Calculated properties

r2SCAN+rVV10 gives an F atom (bonded to Cl, and to Al of the surface) of intact adsorbed ClF3 on bare, unpassivated (0001) surface of the α polymorph of Al2O3 (θ = 0.73 nm⁻²) (remark: at best metastable, as a reacted form is lower) a length of the F–Cl bond of 1.94 Å, an adsorbate–surface F–Al bond length of 1.83 Å and a vertical offset Δz from the highest non-H atom of the pre-adsorption surface of 2.1 Å.
r2SCAN+rVV10 gives an F atom (in ClF; bonded to Cl; accepting an H bond from O) of reacted ClF3 (split into ClF2O (with O from the slab, on In) and F (on In)) on InGaZnO4 (amorphous, 6.9 surface OH per nm²) (θ = 0.86 nm⁻²) (remark: one small patch, and a learned potential made the glass; the surface is metastable, as it has a lower form; other products may be lower) a length of the F–Cl bond of 1.79 Å, a length of the hydrogen bond accepted from oxygen, measured between H and the acceptor of 1.88 Å and a vertical offset Δz from the highest non-H atom of the pre-adsorption surface of 0.9 Å.
r2SCAN+rVV10 predicts that an F atom (in ClF, which has no bond to the surface; bonded to Cl; accepting an H bond from O) of reacted ClF3 (split into ClF (with no bond to the surface) and 2 × F (on Hf)) on HfO2 (amorphous, 6.7 surface OH per nm²) (θ = 0.84 nm⁻²) (remark: one small patch, and a learned potential made the glass; other products may be lower) has a length of the F–Cl bond of 1.70 Å, a length of the hydrogen bond accepted from oxygen, measured between H and the acceptor of 2.18 Å and a vertical offset Δz from the highest non-H atom of the pre-adsorption surface of -0.1 Å.